* polar o-phase (Pca21) ZrO2 (100) film with 6 layers of metal ions and vacuum on both sides, substitutions of 2 N for 3 O on both sides, 1 per 26 Å² cell on each, polar c-axis: one-shot HSE06 on r²SCAN+rVV10 orbitals and geometries (remark: not checked against measurements; the k-mesh can miss a band edge) E_vac − E_VBM at the surface with the higher E_vac 6.76 eV, ionisation energy I measured to the lower of the slab's two vacuum levels 6.72 eV, electron affinity χ on the side with the higher vacuum level 2.75 eV, lower-vacuum-level-side electron affinity 2.71 eV, theoretical band gap (counting any surface states) 4.0 eV
* free-standing (-111) slab of monoclinic (P21/c) HfO2 with 5 cation layers, H2O coverage of 2 per 44 Å² on each side: one-shot HSE06 on r²SCAN+rVV10 orbitals and geometries (remark: this method missed its lab check; sensitive to the arrangement of H; the k-mesh can miss a band edge) E_vac − E_VBM(bulk) averaged over both surfaces 7.28 eV
* T-phase (P42/nmc) Hf0.5Zr0.5O2 (001) film with 3 layers of metal ions and vacuum on both sides, orientation given in the axes of a 3.6 × 3.6 × 5.2 Å cell, Hf planes alternating with Zr planes, both faces clean: one-shot HSE06 on r²SCAN+rVV10 orbitals and geometries (remark: not checked against measurements; the k-mesh can miss a band edge) E_vac − E_VBM averaged over both surfaces 8.39 eV, mean electron affinity of the two faces 3.01 eV, theoretical band gap (counting any surface states) 5.4 eV
* a free-standing (11-20) film of 6 cation layers cut from α (corundum, R-3c) Al2O3, indexed on a 4.8 × 4.8 × 13.0 Å cell, with 1 NH3 taken up on each face per 36 Å² cell: r²SCAN+rVV10 (remark: not checked against measurements; sensitive to the arrangement of H; the k-mesh can miss a band edge) E_vac − E_VBM averaged over both surfaces 5.72 eV, mean electron affinity of the two faces 1.24 eV, theoretical band gap (counting any surface states) 4.5 eV
* unsupported ultrathin film of rutile-phase SnO2 (P42/mnm) consisting of 2 cation planes parallel to (100), pristine surface: one-shot HSE06 on r²SCAN+rVV10 orbitals and geometries (remark: not checked against measurements; the k-mesh can miss a band edge) E_vac − E_VBM averaged over both surfaces 9.18 eV